First-principles data

crystal	case	theory	remark	mass-weighted displacement ΔQ between charge states +2 and +1 [amu^½ Å]	maximum atomic displacement between charge states +2 and +1 [Å]
alpha-quartz silica	B in an interstitial position, net magnetization 1 μB (q = +2), 0 μB (q = +1), metastable geometry for q = +2	DD-r2SCAN	one charge is never the lowest (negative U)	4.00	0.31